Nb4AlC2 (Cmcm), N in dilute solid solution
functional: DFT (r2SCAN)
solution energy of N on the C site: -2.26 eV
enthalpy of solution of N substituting for C at the solubility limit: 0.37 eV
change in supercell volume on replacing one carbon atom with nitrogen: -1.3 Å^3

TaNb2C3 (C2/m), dilute N solute
functional: DFT (r2SCAN)
solution energy of N on the C site: -1.09 eV
enthalpy of solution of N substituting for C at the solubility limit: 0.29 eV
change in supercell volume on replacing one carbon atom with nitrogen: -0.7 Å^3

rock-salt TiC (Fm-3m), dilute N solute
functional: DFT-LDA
solution energy of N on the C site: -3.68 eV
enthalpy of solution of N substituting for C at the solubility limit: -0.10 eV
change in supercell volume on replacing one carbon atom with nitrogen: -1.2 Å^3

Zr4AlC2 (Cmcm), N in dilute solid solution
functional: DFT (r2SCAN)
solution energy of N on the C site: -3.98 eV
enthalpy of solution of N substituting for C at the solubility limit: 0.07 eV
change in supercell volume on replacing one carbon atom with nitrogen: -3.1 Å^3

Zr4GaC2 (Cmcm), N in dilute solid solution
functional: DFT (PBEsol)
solution energy of N on the C site: -3.83 eV
enthalpy of solution of N substituting for C at the solubility limit: 0.03 eV
change in supercell volume on replacing one carbon atom with nitrogen: -2.4 Å^3

HfAl4C4 (P-3m1), N in dilute solid solution
functional: DFT-LDA
solution energy of N on the C site: -3.80 eV
enthalpy of solution of N substituting for C at the solubility limit: -0.64 eV
change in supercell volume on replacing one carbon atom with nitrogen: -3.4 Å^3